Calculated properties

r2SCAN+U run on Ca2MnTiO6 (P2_1/c) finished: shear modulus G = 113 GPa, Young's modulus E = 284 GPa
AMSET without the carriers' screening of phonons (r2SCAN's bands fitted to HSE06's, with spin-orbit coupling) run on ordered Mg0.5Zn0.5S (Pna2_1), temperature: 900, bands: hse06, carriers: electrons, doping: 19 finished: n-type Seebeck coefficient S (10¹⁹ cm⁻³, 900 K, AMSET) = -258 μV K⁻¹, (S²σ)_max (n-type, T = 900 K, AMSET) = 3.6 μW/(cm K²), peak n-type thermoelectric power factor S²σ at 900 K along the most favorable axis, from AMSET = 3.8 μW/(cm K²), AMSET n-type PF_best/PF_worst at 900 K and the optimal doping for the best axis = 1.1, peak n-type ZT at 900 K with an assumed lattice thermal conductivity = 0.26
r2SCAN+rVV10 run on Sr4Nb3O10 (I4/mmm) finished: calculated density = 5.65 g/cm^3, decomposition energy ΔEd (compound minus competing phases) = 8 meV atom⁻¹, atomization energy per atom = 6.47 eV/atom, electronic density of states at the Fermi level N(EF) = 0.24 per eV per atom
r2SCAN+rVV10 run on Zn2Sn2As3P (C2) finished: calculated density = 5.34 g/cm^3, decomposition energy ΔEd (compound minus competing phases) = 2 meV atom⁻¹, atomization energy per atom = 3.13 eV/atom
DFT (r2SCAN) run on Ti2Si (I4/mmm) finished: average volume per atom = 15 Å³/atom
DFT (r2SCAN) run on Ni7Si3 (C2/m) finished: total magnetic moment per atom = 0.0 μB per atom
DFT (r2SCAN) run on Al4GeO8 (C2/m) finished: largest eigenvalue of κ_lat (r2SCAN, phonon BTE, T = 300 K) = 41.37 W m⁻¹ K⁻¹
DFT (r2SCAN) run on Ag2MgMnO4 (P2/m) finished: calculated density = 6.32 g/cm^3, decomposition energy ΔEd (compound minus competing phases) = -44 meV atom⁻¹, atomization energy per atom = 4.39 eV/atom
r2SCAN+rVV10 run on SrMg5Bi4 (P-3m1) finished: shear modulus G = 20 GPa, Young's modulus E = 51 GPa
DFT (r2SCAN) run on NiSbO4 (I41md) finished: average 400–700 nm optical absorption per particle volume for a small spherical nanoparticle in water = 10.9 μm² per μm³
DFT (r2SCAN) run on CaSnO3 (I4/mcm), (211) surface (remark: perhaps lowered by a distortion) finished: γ_surf = 1.3 J/m2
linear response in LDA run on Sc3AsTe2 (R-3m) finished: Stoner factor (maximum value) = 0.51
DFT (r2SCAN) run on HgZnSeS (R3m), (01-15) surface plane (remark: may be polar) finished: γ_surf = 0.4 J/m2
r2SCAN+rVV10 run on Hf2Sb3Te (Pnnm) finished: average interband ε2 from 800 to 2500 nm = 31.5, average 700–1350 nm optical absorption per particle volume for a small spherical nanoparticle in water = 4.71 μm² per μm³, average 400–700 nm optical absorption per particle volume for a small spherical nanoparticle in water = 10.4 μm² per μm³
DFT (r2SCAN) run on ZrNb2C2 (R-3m), (01-15) surface plane finished: electron work function = 4.0 eV
DFT (r2SCAN) run on B1 ZnO, (311) surface plane finished: γ_surf = 1.2 J/m2
DFT (r2SCAN) run on Rh7Sn (P4/mmm) finished: ΔEf = -0.1 eV/atom
r2SCANh run on Mg3Fe4V6O24 (P-1) finished: calculated band gap = 3.2 eV
DFT (r2SCAN) run on TiSn3O8 (Cmmm) finished: calculated density = 6.31 g/cm^3, decomposition energy ΔEd (compound minus competing phases) = 26 meV atom⁻¹, atomization energy per atom = 5.31 eV/atom
r2SCAN+U, with HSE06's ε∞ run on Gd2Mo2O7 (I4_1/a) finished: maximum phonon frequency ω_max at Γ (with NAC) = 725 cm⁻¹, maximum principal refractive index n_max = 2.45
DFT (r2SCAN) run on W2Fe21C6 (Fm-3m) finished: K0 = 254 GPa
r2SCAN+rVV10 run on CuAlTeS (Cc), (010) surface finished: ionisation energy = 5.4 eV
r2SCAN+rVV10 run on CaNi3 (R-3m) finished: shear modulus G = 56 GPa, Young's modulus E = 146 GPa
DFT (r2SCAN) run on Zr5S2 (C2/c) finished: principal plasma energy ratio ħω_p,mid/ħω_p,max = 0.95, solar absorptance αs (flat surface) = 42 %, visible light transmittance of a film 10 nm thick = 20 %, LSPR quality factor −ε′/ε″ (λ = 633 nm) = 0.00, reflectivity R(λ = 633 nm) = 57 %, reflectivity difference ΔR between polarisations at λ = 633 nm = 6 points
DFT (PBEsol) run on AlB2 (P6/mmm) finished: K0 = 191 GPa; vs experiment: bulk modulus 170 GPa
DFT (r2SCAN) run on Sc5SbSe4 (Immm) finished: shear modulus G = 45 GPa, Young's modulus E = 114 GPa
hybrid DFT (HSE06) run on CsH2PO3 (P21/c) finished: calculated band gap = 7.9 eV
DD-RSH-CAM with spin-orbit coupling run on LuGaO3 (P6_3cm) finished: calculated energy by which the lowest direct gap exceeds the band gap with the DD-RSH-CAM functional = 0.05 eV
r2SCAN, with independent particles run on Sc4Zn3Ga (R-3m) finished: 193 nm k value of the film = 2.70, thin-film refractive index (n) at λ = 193 nm = 1.29, absorber thickness for OD = 3 at λ = 193 nm = 40 nm
DFT (r2SCAN) run on Nb3O (R-3c), (20-25) surface finished: γ_surf = 2.1 J/m2
AMSET without the carriers' screening of phonons (r2SCAN's bands fitted to HSE06's, with spin-orbit coupling) run on ordered ZnTe0.5Se0.5 (I-42d) finished: μh (AMSET, 900 K) = 12 cm2/V·s, (S²σ)_max for hole doping (AMSET, T = 900 K) = 15.2 μW/(cm K²), S (AMSET, p = 10¹⁹ cm⁻³, T = 900 K) = 453 μV K⁻¹, p-type zT_max at 900 K for an assumed κ_lat = 0.81, hole drift mobility along the second-best axis at T = 900 K from AMSET = 12 cm2/V·s, 1/τ_POP (holes, pure crystal, 900 K) = 182.4 per ps
DFT (r2SCAN) run on Mn5Ga2Si (I4/mmm), (100) surface finished: electron work function = 4.5 eV